Simulation summary

Task: estimate the r2SCAN+rVV10 result for the neutral fluorine interstitial in Rb₂NaRhBr₆ (space group #164) (30-atom cell, from the pure elements).
Answer: ΔE_f -1.0 eV

Task: estimate the PET-OMat-S (machine-learned potential) result for the neutral hydrogen interstitial in Co₆ZrSi₄ (space group #187) (33-atom cell, from the pure elements).
Answer: ΔE_f 0.4 eV

Q: What does BEEF-vdW give for a neutral vacant selenium site (next to 1 Mo and 2 Nb) in a sheet of NbMo₂Se₆ (27-atom cell, from the pure elements) (remark: doubtful: it includes the strain energy of another functional's geometry)?
A: The ΔE_f is 2.4 eV.

Q: What does r²SCAN give for a neutral selenium antisite on the platinum site (site 2 of 5) in PtSeTe (space group #156) (45-atom cell, from the pure elements) (remark: doubtful: it includes the strain energy of another functional's geometry)?
A: The ΔE_f is 1.9 eV.

Task: estimate the r²SCAN result for a neutral In vacancy (site 2 of 3) in In3GaP4 (space group I212121) (32-atom cell, from the pure elements) (remark: doubtful: it includes the strain energy of another functional's geometry).
Answer: ΔE_f 4.6 eV

Task: estimate the r²SCAN result for a neutral vacant fluorine site (site 1 of 2) in K₅F₄Cl (space group #166) (40-atom cell, from the pure elements).
Answer: ΔE_f 6.5 eV

Q: What does r²SCAN give for a neutral native arsenic interstitial in In₅Al₂PAs₆ (space group #44) (28-atom cell, from the pure elements)?
A: The ΔE_f is 3.1 eV.

Task: estimate the SCAN result for a neutral native silver interstitial in silver indium disulfide (space group #160) (28-atom cell, from the pure elements) (remark: doubtful: it includes the strain energy of another functional's geometry).
Answer: ΔE_f 0.6 eV

Task: estimate the r²SCAN result for the neutral oxygen interstitial in nickel monoaluminide (space group #141) (36-atom cell, Ni-rich).
Answer: ΔE_f -0.6 eV

Q: What does PBEsol give for a neutral vacant tin site in Sr₅Ga₂Sn (space group #69) (32-atom cell, from the pure elements)?
A: The ΔE_f is 2.4 eV.

Task: estimate the r²SCAN result for a neutral scandium antisite on the indium site (site 3 of 3) in ordered Sc₀.₆₂₅In₀.₃₇₅N (space group #65) (32-atom cell, from the pure elements).
Answer: ΔE_f -4.7 eV

Q: What does PBEsol give for a neutral native francium interstitial in FrAgS (space group #63) (24-atom cell, from the pure elements)?
A: The ΔE_f is 2.0 eV.